Calculated properties

crystal & system & method & remark & result \\
\hline
monolayer PtSSe on monolayer PtS₂, S-Pt-Se from the bottom, in AbC BcA stacking & site order bottom to top, uppercase = anion, coherently strained layers & optB86b-vdW & not checked against measurements & valence band maximum relative to the vacuum above -5.306 eV; conduction band minimum relative to the vacuum above -4.340 eV \\
antiparallel bilayer of H-WTe2 in AbA CbC stacking & stacking notation starts at the bottom, capitals mark anions & rev-vdW-DF2 & not checked against measurements & valence band maximum relative to the vacuum above -4.910 eV; conduction band minimum relative to the vacuum above -3.785 eV \\
2D PbSe (monolayer, SnS prototype) & polar input structure, geometry optimized & r²SCAN & not checked against measurements; it has no polar well & valence band maximum relative to the vacuum above -4.630 eV; conduction band minimum relative to the vacuum above -2.935 eV \\
parallel-stacked bilayer CdCl₂ in the AbC BcA configuration & stacking notation starts at the bottom, capitals mark anions & rev-vdW-DF2 with spin-orbit coupling & not checked against measurements & valence band maximum relative to the vacuum above (at Γ) -8.077 eV; share of the valence band maximum on layer 1 from the bottom 50 %; share of the valence band maximum on layer 2 from the bottom 50 %; conduction band minimum relative to the vacuum above (at Γ) -4.472 eV; share of the conduction band minimum on layer 1 from the bottom 50 %; share of the conduction band minimum on layer 2 from the bottom 50 % \\